* bare Ge(100), with buckled dimers (p(2×2)), Si atom (in C3H9Si; bonded to 3 C, and to Ge of the surface) of the adsorbed product of the step SiMe3(NMe2) → SiMe3* + NMe2*, coverage 0.78 per nm²: HSE06 ΔSCF on r²SCAN+rVV10 geometries (remark: not checked against measurements; the product may have lower forms) chemical shift of the silicon 2p3/2 binding energy relative to Si with one N and 3 C neighbours in N,N-dimethyltrimethylsilylamine vapour -1.16 eV
* CH3CCCCH adsorbed on Mo(110): rev-vdW-DF2 (remark: this method missed its lab check) E_ads (negative if bound) -5.64 eV, ΔE_form (ref. CH4(g) and H2(g)) 3.50 eV
* O vacancy near the interface of monoclinic-phase HfO2(001) on an amorphous SiO2 layer, 2.2 Å into the amorphous SiO2 from interface 1, total charge 0, reaction: Si-Si + H2O → Si-OH + H-Si: HSE06 (remark: one path at one site in one model; a route with other bond changes is lower; an end point may not be fully relaxed; not checked against measurements) Ea,fwd 1.59 eV, activation energy for the reverse reaction, Ea,r 2.54 eV
* wurtzite ZnO in P63mc, Ag on Zn's site, charge 0, spin 1/2, about C3v symmetry, nucleus: O with 3 Zn at 2.00 Å and 1 Ag at 2.08 Å, 2.08 Å from the atom with the most spin: DD-PBE0 on HSE06 geometries a_iso(¹⁷O) -55.6 MHz, oxygen-17 anisotropic hyperfine constant b, defined by A∥ = a + 2b -51.2 MHz, ¹⁷O CQ -5.58 MHz, local spin population from Voronoi analysis 0.312 electrons
* an O vacancy near the interface of HfO2/SiO2 on Si(110), 2.9 Å into the amorphous HfO2 from interface 2, the first interface of SiO2 with HfO2, at a site bonded to 4 Hf: HSE06 (remark: one site in one model) net spin moment, q = 0 0.00 μB, d_min(Hf–Hf) across the vacancy, q = 0 3.30 Å
* the gas-phase reaction SiH2Br2 + HF → SiH2FBr + HBr: transition-state theory on CCSD(T)//PBE0-D3(BJ) (remark: not checked against measurements; the barrier from the reactants' complex may be much higher) log10 of the pseudo-first-order rate constant in s⁻¹ at 100 Pa of co-reactant and 200 °C -8.9, log10 of the pseudo-first-order rate constant in s⁻¹ at 100 Pa of co-reactant and 300 °C -6.8, log10 of the pseudo-first-order rate constant in s⁻¹ at 100 Pa of co-reactant and 400 °C -5.3
* a-Si3N4 surface bearing 4.3 NH2 groups and 4.3 NH groups per nm², (cyclopentadienyl)tris(dimethylamido)hafnium adsorbed on a full inhibitor layer of pivalic acid (bound by tBuCOOH + NH2* → C5H9O2* + NH3; 3.4 per nm²), less one molecule per cell,, 1.16 nm² cell, gas at 10 Pa: transition-state theory on ωB97M-V//r²SCAN+rVV10 (remark: not checked against measurements; one patch of a glass that a learned potential made; the slab has a lower form; with estimated vibrations) log10(θ) at adsorption-desorption equilibrium for the intact molecule, 250 °C, reactions ignored -7.3
* interstitial hydrogen in amorphous indium gallium zinc oxide (In:Ga:Zn = 3:1:1), 168-atom sample no. 8, Fermi level at the conduction band minimum, against ½H2: HSE06 (remark: a learned potential made the glass; not checked against measurements) site-minimum formation energy, charge +1 -1.56 eV, E_form at the most stable site (q = -1, hydride only for q = -1) 1.12 eV
* aqueous [In(C5H5N)(H2O)5]³⁺, octahedral, singlet, ligand bound by 1 ring N; ligand, in any protonation state: pyridine: B3LYP-D4/C-PCM with no outer waters largest harmonic vibrational wave number ν̃ 3795 cm⁻¹
* the gas-phase dissociative ionization e⁻ + PH2(NH2) → PH(NH2)⁺ + H + 2 e⁻: CCSD(T)//ωB97X-D3(BJ) (remark: not checked against measurements) minimum energy thermochemically required for the reaction at 0 K 10.52 eV
* pair of neutral Ni and Pt atoms in vacuum, lowest electronic state found, head-on collision, by centre-of-mass energy: scalar-relativistic CCSD(T) (remark: not checked against measurements; lacks spin-orbit coupling, which matters here; less sure, as one determinant describes the pair poorly) distance of closest approach r0 at E = 1 eV 1.746 Å, distance of closest approach r0 at E = 3 eV 1.677 Å, distance of closest approach r0 at E = 10 eV 1.531 Å
* monoclinic (P21/c) Hf0.5Zr0.5O2 with Y on 12.5% of the cation sites, Ti on 6.25% of the cation sites and compensating vacancies on 3.12% of the O sites, stress-free, one quasi-random Hf13Zr13Y4Ti2O62 cell: r²SCAN+rVV10 (remark: not checked against measurements) average ion-clamped dielectric constant ε∞ 4.66
* α-cristobalite SiO2(101) with 4.9 single Si-OH groups per nm², reaction O-Mo(NtBu)2(NMe2)* + H → O-Mo(NtBu)2* + HNMe2 (ligand's removal by a hydrogen atom; following O-H* + Mo(NtBu)2(NMe2)2 → O-Mo(NtBu)2(NMe2)* + HNMe2; the grafted Mo is bonded to one O of the surface), 1.63 nm² cell: RPBE//r²SCAN+rVV10 (remark: not checked against measurements; the surface has already gained unpaired spins) adsorption energy before reaction (negative if bound) -0.42 eV
* interstitial hydrogen in amorphous indium gallium zinc oxide (In:Ga:Zn = 1:2:1): HSE06 (relaxed in HSE06) (remark: a learned potential made the glass; not checked against measurements) σ of the lowest one-hop proton barrier to another O over sites, charge +1 0.29 eV
* gaseous Ru(allyl)(CO), name: (allyl)(carbonyl)ruthenium: PBE0-D3(BJ)//ωB97X-D3(BJ) (remark: not checked against measurements) VIE 7.58 eV, adiabatic ionization energy 7.02 eV, EA_vert 0.77 eV
* amorphous InGaZnO4 of low density (4.75 g/cm³), O atom (bonded to 2 Ga and 1 Zn at 1.80 to 1.95 Å), defect-free, quenched sample 3: HSE06 on r²SCAN geometries (remark: such values missed their lab check; a learned potential made the glass) ¹⁷O quadrupole coupling C_Q (eQV_zz/h) 5.96 MHz